Calculated properties

orthorhombic MnNi2 (Immm, #71) by r2SCAN -> elastic shear modulus 82 GPa, modulus of elasticity 211 GPa
cubic O6Sc3Y (Ia-3, #206) by PBEsol -> elastic shear modulus 77 GPa, modulus of elasticity 200 GPa
hexagonal Ge3Ti3V2 (P6_3/mcm, #193) by PBEsol -> elastic shear modulus 70 GPa, modulus of elasticity 183 GPa
orthorhombic Co3Ga4Li (Pmmm, #47) by r2SCAN -> elastic shear modulus 67 GPa, modulus of elasticity 172 GPa